{"formula": "Sn2Pb2S2TeSe", "sg": "Pm", "xc": "rev-vdW-DF2", "cell volume per atom [Å³/atom]": 28.5}
{"formula": "Na2HfF6", "sg": "P-31m", "xc": "PET-MAD-S 1.6 (machine-learned potential)", "Hill shear modulus [GPa]": 25.15, "Young's modulus (Voigt–Reuss–Hill average) [GPa]": 64.41, "elastic tensor component C11 [GPa]": 70.53, "elastic tensor component C12 [GPa]": 29.67, "elastic tensor component C13 [GPa]": 41.29, "elastic tensor component C33 [GPa]": 78.71}
{"formula": "rhombohedral NaMoCl6", "sg": "R-3, rhombohedral", "case": "+2% uniaxial strain along [0001]", "xc": "r2SCAN", "remark": "without LO-TO splitting", "maximum zone-center phonon frequency (no LO-TO splitting) [cm^-1]": 360}
{"formula": "LaPt3Cu2", "sg": "P6/mmm", "xc": "MACE-MPA-0 (machine-learned potential)", "lowest zone-center optical phonon frequency (negative if imaginary) [cm^-1]": 32.28}